Computed values

[PBE0-D3(BJ)//ωB97X-D3(BJ)] gas-phase reaction HCl + cyclo[OSiH2OSiH2OSiH2OSiH2] → HOSiH2OSiH2OSiH2OSiH2Cl, second reactant: a molecular model of a siloxane ring of four Si; surface modeled: silica (remark: not checked against measurements): ΔrH(298 K) = 4.2 kJ mol⁻¹
[r2SCAN-D4//PBE0-D3(BJ)] the gas-phase reaction La(vinyl)3 → LaH(vinyl)2 + C2H2 (remark: not checked against measurements): ΔH_rxn at 298 K = 201.8 kJ mol⁻¹
[ωB97M(2)//PBE0-D3(BJ)] gas-phase reaction WOBr2 → WBr2 + O (remark: not checked against measurements; a ground state's spin is unsure): ΔrH(298 K) = 755.3 kJ mol⁻¹
[PBE0-D3(BJ)] gas-phase reaction In(iPr)Cl2 → InHCl2 + propene (remark: not checked against measurements): ΔH_rxn at 298 K = 109.2 kJ mol⁻¹, entropy of reaction at 298 K and 1 bar = 160 J/(mol K)
[ωB97M-V//PBE0-D3(BJ)] the gas-phase reaction Si3H8 → SiH3SiHSiH3 + H (remark: not checked against measurements): ΔrH(298 K) = 363.5 kJ mol⁻¹
[r2SCAN-D4//PBE0-D3(BJ)] gas-phase reaction IrCl(CO)3 → Ir(CO)3 + Cl (remark: not checked against measurements): ΔrH(298 K) = 378.4 kJ mol⁻¹
[PBE0-D3(BJ)//ωB97X-D3(BJ)] gas-phase protolytic ligand exchange between PtCl2(CO)2 and (CH3)3CNH2 forming Pt((CH3)3CNH)Cl(CO)2 and HCl (remark: the same calculation in ωB97M-V missed its lab check on transition metals' reaction enthalpies): ΔrH(298 K) = 75.3 kJ mol⁻¹
[r2SCAN-D4//ωB97X-D3(BJ)] the gas-phase silylation MoOCl4 + SiH4 → MoO(SiH3)Cl3 + HCl (remark: not checked against measurements): ΔrH(298 K) = 51.0 kJ mol⁻¹
[ωB97M(2)//PBE0-D3(BJ)] gas-phase reaction SiH3(NsBu2) + NH3 → SiH3(NH2) + HNsBu2 (remark: not checked against measurements): ΔH_rxn at 298 K = -4.7 kJ mol⁻¹
[PW6B95-D3(BJ)//ωB97X-D3(BJ)] gas-phase conversion of MoO2F2 to MoO2(SiCl3)F via silylation by SiHCl3 with release of HF (remark: not checked against measurements; a species has a lower, rearranged form): ΔrH(298 K) = 112.1 kJ mol⁻¹
[ωB97M(2)//PBE0-D3(BJ)] gas-phase reaction GeH3Cl → GeH2 + HCl (remark: not checked against measurements): ΔH_rxn at 298 K = 216.3 kJ mol⁻¹
[PBE0-D3(BJ)//ωB97X-D3(BJ)] Rh(CH2CHCH2)3 + Si2H6 → RhH(CH2CHCH2)2 + CH2CHCH2SiH2SiH3 (gas-phase ligand exchange) (remark: not checked against measurements): ΔrH(298 K) = 21.5 kJ mol⁻¹
[r2SCAN-D4//ωB97X-D3(BJ)] gas-phase reaction Mo(MeCp)(CO)(NO) + Si(NH2)4 → MoH(NHSi(NH2)3)(MeCp)(CO)(NO), second reactant: a molecular model of an amino group; surface modeled: silicon nitride (remark: not checked against measurements): ΔrH(298 K) = -78.2 kJ mol⁻¹
[ωB97M(2)//PBE0-D3(BJ)] the gas-phase reaction Mo(thd)3 + H2 → MoH(thd)2 + Hthd, thd: 2,2,6,6-tetramethyl-3,5-heptanedionato (remark: not checked against measurements): ΔH_rxn at 298 K = 214.4 kJ mol⁻¹
[ωB97M-V//ωB97X-D3(BJ)] the gas-phase protolysis Ir(EtCp)(cod) + HI → Ir(cod)I + EtCpH, EtCpH: 1-ethylcyclopentadiene, cod: 1,5-cyclooctadiene (remark: this method missed its lab check on transition metals' reaction enthalpies): ΔrH(298 K) = 93.3 kJ mol⁻¹, reaction Gibbs energy ΔrG at 100 °C and 1 bar = 71.7 kJ mol⁻¹, reaction Gibbs energy ΔrG at 200 °C and 1 bar = 66.1 kJ mol⁻¹, reaction Gibbs energy ΔrG at 300 °C and 1 bar = 60.7 kJ mol⁻¹, reaction Gibbs energy ΔrG at 400 °C and 1 bar = 55.5 kJ mol⁻¹
[ωB97M-V//ωB97X-D3(BJ)] gas-phase protolysis Co(acac)2 + N2H4 → Co(NH2NH)(acac) + Hacac, Hacac: acetylacetone (enol), acac: acetylacetonate (remark: this method missed its lab check on transition metals' reaction enthalpies; a ground state's spin is unsure): ΔrH(298 K) = 139.4 kJ mol⁻¹, reaction Gibbs energy ΔrG at 100 °C and 1 bar = 122.3 kJ mol⁻¹, reaction Gibbs energy ΔrG at 200 °C and 1 bar = 117.5 kJ mol⁻¹, reaction Gibbs energy ΔrG at 300 °C and 1 bar = 112.6 kJ mol⁻¹, reaction Gibbs energy ΔrG at 400 °C and 1 bar = 107.6 kJ mol⁻¹
[ωB97M-V//ωB97X-D3(BJ)] gas-phase conversion of ZnCl2 to Zn(SiHCl2)Cl via silylation by SiH2Cl2 with release of HCl (remark: not checked against measurements): ΔrH(298 K) = 92.2 kJ mol⁻¹, reaction Gibbs energy ΔrG at 100 °C and 1 bar = 90.5 kJ mol⁻¹, reaction Gibbs energy ΔrG at 200 °C and 1 bar = 90.4 kJ mol⁻¹, reaction Gibbs energy ΔrG at 300 °C and 1 bar = 90.3 kJ mol⁻¹, reaction Gibbs energy ΔrG at 400 °C and 1 bar = 90.2 kJ mol⁻¹
[CCSD(T)//ωB97X-D3(BJ)] Ga(C2H5)3 + AlH3 → GaH(C2H5)2 + AlH2(C2H5) (gas-phase ligand exchange) (remark: not checked against measurements): ΔrH(298 K) = -1.5 kJ mol⁻¹
[ωB97M-V//PBE0-D3(BJ)] gas-phase reaction CH3CH(CH3)NCHCHNC(CH2)CH3 → CH3C(CH2)NCHCHNC(CH3)CH3 + H (remark: not checked against measurements): ΔrH(298 K) = 321.3 kJ mol⁻¹
[r2SCAN-D4//ωB97X-D3(BJ)] the gas-phase reaction HfCpCl3 + Si(OH)(NH2)3 → Hf(OSi(NH2)3)Cl3 + CpH, second reactant: a molecular model of a silanol on nitride; surface modeled: silicon nitride (remark: not checked against measurements; the new group bends back onto the metal, which a surface may not allow): ΔrH(298 K) = -31.9 kJ mol⁻¹
[ωB97M-V//ωB97X-D3(BJ)] gas-phase conversion of SiH3N(CH3)2 to Si2H6 via silylation by SiH4 with release of HN(CH3)2 (remark: not checked against measurements): ΔrH(298 K) = 53.2 kJ mol⁻¹, reaction Gibbs energy ΔrG at 100 °C and 1 bar = 48.2 kJ mol⁻¹, reaction Gibbs energy ΔrG at 200 °C and 1 bar = 46.6 kJ mol⁻¹, reaction Gibbs energy ΔrG at 300 °C and 1 bar = 45.0 kJ mol⁻¹, reaction Gibbs energy ΔrG at 400 °C and 1 bar = 43.3 kJ mol⁻¹
[CCSD(T)//PBE0-D3(BJ)] gas-phase reaction Al(CH3)Br2 → Al(CH3)Br + Br (remark: not checked against measurements): ΔrH(298 K) = 425.6 kJ mol⁻¹
[PBE0-D3(BJ)] gas-phase reaction ScCp3 + H2O → ScCp2(OH) + CpH (remark: not checked against measurements): ΔH_rxn at 298 K = -31.6 kJ mol⁻¹, entropy of reaction at 298 K and 1 bar = 60 J/(mol K)
[PW6B95-D3(BJ)//ωB97X-D3(BJ)] gas-phase protolytic ligand exchange between AlCl3 and (CH3)3CNH2 forming Al((CH3)3CNH)Cl2 and HCl: ΔrH(298 K) = 52.9 kJ mol⁻¹
[PW6B95-D3(BJ)//ωB97X-D3(BJ)] gas-phase insertion SiH(N(CH3)2)3 + SiH2 → CH3N(CH3)Si(N(CH3)2)(SiH3)N(CH3)CH3: ΔrH(298 K) = -227.4 kJ mol⁻¹
[CCSD(T)//ωB97X-D3(BJ)] gas-phase reaction H2O + Si(OCH3)(OSiH3)3 → Si(OH)(OSiH3)3 + CH3OH, second reactant: a molecular model of a methoxy group; surface modeled: silica (remark: not checked against measurements): ΔrH(298 K) = 6.0 kJ mol⁻¹
[ωB97M-V//ωB97X-D3(BJ)] the gas-phase ligand exchange AlH(CH3)2 + AlI3 → Al(CH3)2I + AlHI2 (remark: not checked against measurements): ΔrH(298 K) = -22.4 kJ mol⁻¹, reaction Gibbs energy ΔrG at 100 °C and 1 bar = -26.6 kJ mol⁻¹, reaction Gibbs energy ΔrG at 200 °C and 1 bar = -28.1 kJ mol⁻¹, reaction Gibbs energy ΔrG at 300 °C and 1 bar = -29.7 kJ mol⁻¹, reaction Gibbs energy ΔrG at 400 °C and 1 bar = -31.3 kJ mol⁻¹
[CCSD(T)//PBE0-D3(BJ)] gas-phase reaction Co(CH2CHCH2)(CO)3 → Co(CH2CHCH2)(CO)2 + CO (remark: the same calculation in ωB97M-V missed its lab check; a large T1 diagnostic): ΔrH(298 K) = 108.0 kJ mol⁻¹
[r2SCAN-D4//ωB97X-D3(BJ)] the gas-phase ligand exchange RhCl(CO)2 + SiH3N(CH3)2 → Rh(N(CH3)2)(CO)2 + SiH3Cl (remark: not checked against measurements): ΔrH(298 K) = 6.8 kJ mol⁻¹
[ωB97M(2)//PBE0-D3(BJ)] gas-phase reaction SnH3(OH) → SnH2 + H2O (remark: not checked against measurements): ΔH_rxn at 298 K = 94.3 kJ mol⁻¹
[CCSD(T)//PBE0-D3(BJ)] gas-phase reaction Zn(C2H5)Cl → ZnCl + C2H5 (remark: not checked against measurements): ΔrH(298 K) = 305.7 kJ mol⁻¹
[r2SCAN-D4//ωB97X-D3(BJ)] gas-phase protolysis Ru(C2H5)Cp(CO)2 + HN(CH3)2 → Ru(N(CH3)2)Cp(CO)2 + C2H6 (remark: the same calculation in ωB97M-V missed its lab check on transition metals' reaction enthalpies): ΔrH(298 K) = 7.3 kJ mol⁻¹